DFT results

Compound  System  Method  Result
isolated Mn⁰–Tc⁰ atom pair  lowest-energy electronic state found  scalar-relativistic r2SCAN  energy difference ΔE between the second-lowest and lowest electronic configurations found at a separation of 0.5 Å 0.28 eV; energy difference ΔE between the second-lowest and lowest electronic configurations found at a separation of 0.6 Å 0.29 eV; energy difference ΔE between the second-lowest and lowest electronic configurations found at a separation of 0.7 Å 0.18 eV; energy difference ΔE between the second-lowest and lowest electronic configurations found at a separation of 0.8 Å 0.46 eV; energy difference ΔE between the second-lowest and lowest electronic configurations found at a separation of 0.9 Å 0.20 eV; energy difference ΔE between the second-lowest and lowest electronic configurations found at a separation of 1.2 Å 0.28 eV
isolated Li⁰–Co⁰ atom pair  lowest-energy electronic state found  scalar-relativistic r2SCAN  energy difference ΔE between the second-lowest and lowest electronic configurations found at a separation of 0.8 Å 0.86 eV; energy difference ΔE between the second-lowest and lowest electronic configurations found at a separation of 0.9 Å 0.23 eV; energy difference ΔE between the second-lowest and lowest electronic configurations found at a separation of 1 Å 0.37 eV; energy difference ΔE between the second-lowest and lowest electronic configurations found at a separation of 1.1 Å 0.93 eV; energy difference ΔE between the second-lowest and lowest electronic configurations found at a separation of 1.4 Å 0.86 eV; energy difference ΔE between the second-lowest and lowest electronic configurations found at a separation of 1.5 Å 0.56 eV
isolated Xe⁰–Cs⁰ atom pair  lowest-energy electronic state found  scalar-relativistic r2SCAN  energy difference ΔE between the second-lowest and lowest electronic configurations found at a separation of 1.2 Å 0.21 eV; energy difference ΔE between the second-lowest and lowest electronic configurations found at a separation of 1.3 Å 0.09 eV; energy difference ΔE between the second-lowest and lowest electronic configurations found at a separation of 1.4 Å 0.67 eV; energy difference ΔE between the second-lowest and lowest electronic configurations found at a separation of 1.5 Å 0.93 eV; energy difference ΔE between the second-lowest and lowest electronic configurations found at a separation of 1.6 Å 0.25 eV
an isolated pair of neutral Fe and La atoms  lowest electronic state found  scalar-relativistic r2SCAN  energy difference ΔE between the second-lowest and lowest electronic configurations found at a separation of 0.3 Å 0.62 eV; energy difference ΔE between the second-lowest and lowest electronic configurations found at a separation of 0.45 Å 0.55 eV; energy difference ΔE between the second-lowest and lowest electronic configurations found at a separation of 0.5 Å 0.15 eV; energy difference ΔE between the second-lowest and lowest electronic configurations found at a separation of 0.6 Å 0.18 eV; energy difference ΔE between the second-lowest and lowest electronic configurations found at a separation of 0.7 Å 0.12 eV; energy difference ΔE between the second-lowest and lowest electronic configurations found at a separation of 0.8 Å 0.71 eV
isolated Al⁰–Br⁰ atom pair  lowest-energy electronic state found  scalar-relativistic r2SCAN  energy difference ΔE between the second-lowest and lowest electronic configurations found at a separation of 0.7 Å 0.28 eV; energy difference ΔE between the second-lowest and lowest electronic configurations found at a separation of 0.8 Å 0.69 eV; energy difference ΔE between the second-lowest and lowest electronic configurations found at a separation of 0.9 Å 0.93 eV
an isolated pair of neutral Fe and Hg atoms  lowest electronic state found  scalar-relativistic r2SCAN  energy difference ΔE between the second-lowest and lowest electronic configurations found at a separation of 0.5 Å 0.85 eV; energy difference ΔE between the second-lowest and lowest electronic configurations found at a separation of 0.6 Å 0.52 eV; energy difference ΔE between the second-lowest and lowest electronic configurations found at a separation of 0.7 Å 0.43 eV; energy difference ΔE between the second-lowest and lowest electronic configurations found at a separation of 0.8 Å 0.43 eV; energy difference ΔE between the second-lowest and lowest electronic configurations found at a separation of 0.9 Å 0.30 eV; energy difference ΔE between the second-lowest and lowest electronic configurations found at a separation of 1 Å 0.02 eV
isolated V⁰–Cd⁰ atom pair  lowest-energy electronic state found  scalar-relativistic r2SCAN  energy difference ΔE between the second-lowest and lowest electronic configurations found at a separation of 2.4 Å 0.14 eV; energy difference ΔE between the second-lowest and lowest electronic configurations found at a separation of 2.6 Å 0.13 eV
an isolated pair of neutral Br and Hf atoms  lowest electronic state found  scalar-relativistic r2SCAN  energy difference ΔE between the second-lowest and lowest electronic configurations found at a separation of 1.4 Å 0.22 eV; energy difference ΔE between the second-lowest and lowest electronic configurations found at a separation of 1.5 Å 0.51 eV; energy difference ΔE between the second-lowest and lowest electronic configurations found at a separation of 1.6 Å 0.66 eV; energy difference ΔE between the second-lowest and lowest electronic configurations found at a separation of 1.8 Å 0.59 eV; energy difference ΔE between the second-lowest and lowest electronic configurations found at a separation of 2 Å 0.42 eV; energy difference ΔE between the second-lowest and lowest electronic configurations found at a separation of 2.2 Å 0.30 eV
an isolated pair of neutral Cu and Sr atoms  lowest electronic state found  scalar-relativistic r2SCAN  energy difference ΔE between the second-lowest and lowest electronic configurations found at a separation of 1.5 Å 0.15 eV; energy difference ΔE between the second-lowest and lowest electronic configurations found at a separation of 1.6 Å 0.02 eV; energy difference ΔE between the second-lowest and lowest electronic configurations found at a separation of 1.8 Å 0.28 eV; energy difference ΔE between the second-lowest and lowest electronic configurations found at a separation of 2 Å 0.58 eV; energy difference ΔE between the second-lowest and lowest electronic configurations found at a separation of 2.2 Å 0.87 eV
isolated Na⁰–Al⁰ atom pair  lowest-energy electronic state found  scalar-relativistic r2SCAN  energy difference ΔE between the second-lowest and lowest electronic configurations found at a separation of 1.2 Å 0.73 eV; energy difference ΔE between the second-lowest and lowest electronic configurations found at a separation of 1.3 Å 0.73 eV; energy difference ΔE between the second-lowest and lowest electronic configurations found at a separation of 1.4 Å 0.70 eV; energy difference ΔE between the second-lowest and lowest electronic configurations found at a separation of 1.5 Å 0.64 eV; energy difference ΔE between the second-lowest and lowest electronic configurations found at a separation of 1.6 Å 0.55 eV; energy difference ΔE between the second-lowest and lowest electronic configurations found at a separation of 1.8 Å 0.29 eV
isolated Y⁰–Lu⁰ atom pair  lowest-energy electronic state found  scalar-relativistic r2SCAN  energy difference ΔE between the second-lowest and lowest electronic configurations found at a separation of 1.5 Å 0.66 eV; energy difference ΔE between the second-lowest and lowest electronic configurations found at a separation of 1.6 Å 0.45 eV; energy difference ΔE between the second-lowest and lowest electronic configurations found at a separation of 1.8 Å 0.02 eV; energy difference ΔE between the second-lowest and lowest electronic configurations found at a separation of 2 Å 0.05 eV; energy difference ΔE between the second-lowest and lowest electronic configurations found at a separation of 2.2 Å 0.02 eV; energy difference ΔE between the second-lowest and lowest electronic configurations found at a separation of 2.4 Å 0.13 eV
an isolated pair of neutral C and Ca atoms  lowest electronic state found  scalar-relativistic r2SCAN  energy difference ΔE between the second-lowest and lowest electronic configurations found at a separation of 0.125 Å 0.21 eV; energy difference ΔE between the second-lowest and lowest electronic configurations found at a separation of 0.2 Å 0.23 eV; energy difference ΔE between the second-lowest and lowest electronic configurations found at a separation of 0.25 Å 0.23 eV; energy difference ΔE between the second-lowest and lowest electronic configurations found at a separation of 0.3 Å 0.27 eV; energy difference ΔE between the second-lowest and lowest electronic configurations found at a separation of 0.35 Å 0.58 eV; energy difference ΔE between the second-lowest and lowest electronic configurations found at a separation of 1.5 Å 0.52 eV
isolated Mn⁰–Pb⁰ atom pair  lowest-energy electronic state found  scalar-relativistic r2SCAN  energy difference ΔE between the second-lowest and lowest electronic configurations found at a separation of 0.35 Å 0.29 eV; energy difference ΔE between the second-lowest and lowest electronic configurations found at a separation of 0.4 Å 1 eV; energy difference ΔE between the second-lowest and lowest electronic configurations found at a separation of 0.8 Å 0.89 eV; energy difference ΔE between the second-lowest and lowest electronic configurations found at a separation of 0.9 Å 0.29 eV; energy difference ΔE between the second-lowest and lowest electronic configurations found at a separation of 1 Å 0.07 eV; energy difference ΔE between the second-lowest and lowest electronic configurations found at a separation of 1.1 Å 0.36 eV
isolated Be⁰–Al⁰ atom pair  lowest-energy electronic state found  scalar-relativistic r2SCAN  energy difference ΔE between the second-lowest and lowest electronic configurations found at a separation of 1.2 Å 0.70 eV; energy difference ΔE between the second-lowest and lowest electronic configurations found at a separation of 1.8 Å 0.34 eV; energy difference ΔE between the second-lowest and lowest electronic configurations found at a separation of 2 Å 0.17 eV; energy difference ΔE between the second-lowest and lowest electronic configurations found at a separation of 2.2 Å 0.58 eV
isolated Ni⁰–Pb⁰ atom pair  lowest-energy electronic state found  scalar-relativistic r2SCAN  energy difference ΔE between the second-lowest and lowest electronic configurations found at a separation of 0.35 Å 0.86 eV; energy difference ΔE between the second-lowest and lowest electronic configurations found at a separation of 0.9 Å 0.05 eV; energy difference ΔE between the second-lowest and lowest electronic configurations found at a separation of 1 Å 0.23 eV; energy difference ΔE between the second-lowest and lowest electronic configurations found at a separation of 1.3 Å 0.62 eV; energy difference ΔE between the second-lowest and lowest electronic configurations found at a separation of 1.4 Å 0.07 eV; energy difference ΔE between the second-lowest and lowest electronic configurations found at a separation of 1.5 Å 0.20 eV
isolated H⁰–Os⁰ atom pair  lowest-energy electronic state found  scalar-relativistic r2SCAN  energy difference ΔE between the second-lowest and lowest electronic configurations found at a separation of 0.8 Å 0.02 eV; energy difference ΔE between the second-lowest and lowest electronic configurations found at a separation of 0.9 Å 0.03 eV; energy difference ΔE between the second-lowest and lowest electronic configurations found at a separation of 1 Å 0.02 eV; energy difference ΔE between the second-lowest and lowest electronic configurations found at a separation of 1.1 Å 0.01 eV; energy difference ΔE between the second-lowest and lowest electronic configurations found at a separation of 1.3 Å 0.02 eV
isolated Li⁰–Mn⁰ atom pair  lowest-energy electronic state found  scalar-relativistic r2SCAN  energy difference ΔE between the second-lowest and lowest electronic configurations found at a separation of 1.2 Å 0.14 eV; energy difference ΔE between the second-lowest and lowest electronic configurations found at a separation of 1.3 Å 0.26 eV; energy difference ΔE between the second-lowest and lowest electronic configurations found at a separation of 1.4 Å 0.52 eV; energy difference ΔE between the second-lowest and lowest electronic configurations found at a separation of 1.5 Å 0.79 eV; energy difference ΔE between the second-lowest and lowest electronic configurations found at a separation of 1.6 Å 0.80 eV; energy difference ΔE between the second-lowest and lowest electronic configurations found at a separation of 1.8 Å 0.56 eV
an isolated pair of neutral N and Rb atoms  lowest electronic state found  scalar-relativistic r2SCAN  energy difference ΔE between the second-lowest and lowest electronic configurations found at a separation of 2 Å 0.90 eV; energy difference ΔE between the second-lowest and lowest electronic configurations found at a separation of 2.2 Å 0.44 eV
an isolated pair of neutral Li and Ge atoms  lowest electronic state found  scalar-relativistic r2SCAN  energy difference ΔE between the second-lowest and lowest electronic configurations found at a separation of 1.2 Å 0.93 eV; energy difference ΔE between the second-lowest and lowest electronic configurations found at a separation of 1.3 Å 0.49 eV; energy difference ΔE between the second-lowest and lowest electronic configurations found at a separation of 1.4 Å 0.01 eV; energy difference ΔE between the second-lowest and lowest electronic configurations found at a separation of 1.5 Å 0.44 eV; energy difference ΔE between the second-lowest and lowest electronic configurations found at a separation of 1.6 Å 0.84 eV
isolated Mg⁰–Hf⁰ atom pair  lowest-energy electronic state found  scalar-relativistic r2SCAN  energy difference ΔE between the second-lowest and lowest electronic configurations found at a separation of 2.2 Å 0.11 eV; energy difference ΔE between the second-lowest and lowest electronic configurations found at a separation of 2.4 Å 0.03 eV; energy difference ΔE between the second-lowest and lowest electronic configurations found at a separation of 2.6 Å 0.13 eV; energy difference ΔE between the second-lowest and lowest electronic configurations found at a separation of 2.8 Å 0.23 eV
an isolated pair of neutral Sr and Pt atoms  lowest electronic state found  scalar-relativistic r2SCAN  energy difference ΔE between the second-lowest and lowest electronic configurations found at a separation of 0.8 Å 0.30 eV; energy difference ΔE between the second-lowest and lowest electronic configurations found at a separation of 0.9 Å 0.88 eV
an isolated pair of neutral Zn and Sn atoms  lowest electronic state found  scalar-relativistic r2SCAN  energy difference ΔE between the second-lowest and lowest electronic configurations found at a separation of 0.35 Å 0.87 eV; energy difference ΔE between the second-lowest and lowest electronic configurations found at a separation of 0.4 Å 0.04 eV; energy difference ΔE between the second-lowest and lowest electronic configurations found at a separation of 1 Å 0.67 eV; energy difference ΔE between the second-lowest and lowest electronic configurations found at a separation of 1.1 Å 0.21 eV; energy difference ΔE between the second-lowest and lowest electronic configurations found at a separation of 1.2 Å 0.27 eV; energy difference ΔE between the second-lowest and lowest electronic configurations found at a separation of 1.3 Å 0.68 eV
isolated Al⁰–W⁰ atom pair  lowest-energy electronic state found  scalar-relativistic r2SCAN  energy difference ΔE between the second-lowest and lowest electronic configurations found at a separation of 0.9 Å 0.55 eV; energy difference ΔE between the second-lowest and lowest electronic configurations found at a separation of 1 Å 0.75 eV; energy difference ΔE between the second-lowest and lowest electronic configurations found at a separation of 1.1 Å 0.07 eV; energy difference ΔE between the second-lowest and lowest electronic configurations found at a separation of 1.2 Å 0.72 eV; energy difference ΔE between the second-lowest and lowest electronic configurations found at a separation of 1.5 Å 0.60 eV; energy difference ΔE between the second-lowest and lowest electronic configurations found at a separation of 1.6 Å 0.18 eV
isolated V⁰–Au⁰ atom pair  lowest-energy electronic state found  scalar-relativistic r2SCAN  energy difference ΔE between the second-lowest and lowest electronic configurations found at a separation of 1 Å 0.97 eV; energy difference ΔE between the second-lowest and lowest electronic configurations found at a separation of 1.1 Å 0.78 eV; energy difference ΔE between the second-lowest and lowest electronic configurations found at a separation of 1.2 Å 0.27 eV; energy difference ΔE between the second-lowest and lowest electronic configurations found at a separation of 1.3 Å 0.25 eV; energy difference ΔE between the second-lowest and lowest electronic configurations found at a separation of 1.4 Å 0.69 eV; energy difference ΔE between the second-lowest and lowest electronic configurations found at a separation of 1.5 Å 0.73 eV
isolated Na⁰–Ti⁰ atom pair  lowest-energy electronic state found  scalar-relativistic r2SCAN  energy difference ΔE between the second-lowest and lowest electronic configurations found at a separation of 0.5 Å 0.98 eV; energy difference ΔE between the second-lowest and lowest electronic configurations found at a separation of 0.6 Å 0.10 eV; energy difference ΔE between the second-lowest and lowest electronic configurations found at a separation of 0.7 Å 0.42 eV; energy difference ΔE between the second-lowest and lowest electronic configurations found at a separation of 0.8 Å 0.60 eV; energy difference ΔE between the second-lowest and lowest electronic configurations found at a separation of 0.9 Å 0.38 eV; energy difference ΔE between the second-lowest and lowest electronic configurations found at a separation of 1 Å 0.35 eV
isolated Ca⁰–Nb⁰ atom pair  lowest-energy electronic state found  scalar-relativistic r2SCAN  energy difference ΔE between the second-lowest and lowest electronic configurations found at a separation of 0.25 Å 0.04 eV; energy difference ΔE between the second-lowest and lowest electronic configurations found at a separation of 0.35 Å 0.25 eV; energy difference ΔE between the second-lowest and lowest electronic configurations found at a separation of 0.45 Å 0.56 eV; energy difference ΔE between the second-lowest and lowest electronic configurations found at a separation of 0.5 Å 0.64 eV; energy difference ΔE between the second-lowest and lowest electronic configurations found at a separation of 0.8 Å 0.39 eV; energy difference ΔE between the second-lowest and lowest electronic configurations found at a separation of 1 Å 0.76 eV
isolated Sb⁰–Os⁰ atom pair  lowest-energy electronic state found  scalar-relativistic r2SCAN  energy difference ΔE between the second-lowest and lowest electronic configurations found at a separation of 0.4 Å 0.56 eV; energy difference ΔE between the second-lowest and lowest electronic configurations found at a separation of 0.45 Å 0.73 eV; energy difference ΔE between the second-lowest and lowest electronic configurations found at a separation of 0.5 Å 0.83 eV; energy difference ΔE between the second-lowest and lowest electronic configurations found at a separation of 0.9 Å 0.76 eV; energy difference ΔE between the second-lowest and lowest electronic configurations found at a separation of 1 Å 0.36 eV; energy difference ΔE between the second-lowest and lowest electronic configurations found at a separation of 1.1 Å 0.59 eV
an isolated pair of neutral C and Ba atoms  lowest electronic state found  scalar-relativistic r2SCAN  energy difference ΔE between the second-lowest and lowest electronic configurations found at a separation of 1.8 Å 0.22 eV; energy difference ΔE between the second-lowest and lowest electronic configurations found at a separation of 2 Å 0.45 eV
an isolated pair of neutral Mn and Hg atoms  lowest electronic state found  scalar-relativistic r2SCAN  energy difference ΔE between the second-lowest and lowest electronic configurations found at a separation of 1.8 Å 0.15 eV; energy difference ΔE between the second-lowest and lowest electronic configurations found at a separation of 2 Å 0.03 eV; energy difference ΔE between the second-lowest and lowest electronic configurations found at a separation of 2.2 Å 0.15 eV; energy difference ΔE between the second-lowest and lowest electronic configurations found at a separation of 2.4 Å 0.35 eV; energy difference ΔE between the second-lowest and lowest electronic configurations found at a separation of 2.6 Å 0.57 eV; energy difference ΔE between the second-lowest and lowest electronic configurations found at a separation of 2.8 Å 0.78 eV
isolated Be⁰–Au⁰ atom pair  lowest-energy electronic state found  scalar-relativistic r2SCAN  energy difference ΔE between the second-lowest and lowest electronic configurations found at a separation of 0.7 Å 0.92 eV; energy difference ΔE between the second-lowest and lowest electronic configurations found at a separation of 0.8 Å 0.36 eV
isolated Tc⁰–In⁰ atom pair  lowest-energy electronic state found  scalar-relativistic r2SCAN  energy difference ΔE between the second-lowest and lowest electronic configurations found at a separation of 1.6 Å 0.31 eV; energy difference ΔE between the second-lowest and lowest electronic configurations found at a separation of 1.8 Å 0.75 eV; energy difference ΔE between the second-lowest and lowest electronic configurations found at a separation of 2.2 Å 0.73 eV; energy difference ΔE between the second-lowest and lowest electronic configurations found at a separation of 2.4 Å 0.32 eV
isolated Sr⁰–Sr⁰ atom pair  lowest-energy electronic state found  scalar-relativistic r2SCAN  energy difference ΔE between the second-lowest and lowest electronic configurations found at a separation of 3 Å 0.10 eV; energy difference ΔE between the second-lowest and lowest electronic configurations found at a separation of 3.25 Å 0.41 eV; energy difference ΔE between the second-lowest and lowest electronic configurations found at a separation of 3.5 Å 0.14 eV; energy difference ΔE between the second-lowest and lowest electronic configurations found at a separation of 3.75 Å 0.15 eV; energy difference ΔE between the second-lowest and lowest electronic configurations found at a separation of 4 Å 0.39 eV